{"compound": "Ca2YAg", "space_group": "P4mm", "system": "(110) surface, 7.7 Å film", "method": "DFT-r2SCAN", "mean distance to the nearest neighbour [Å]": 3.208, "distance between the film's outermost nuclei [Å]": 5.460, "shortest distance between two atoms [Å]": 2.949}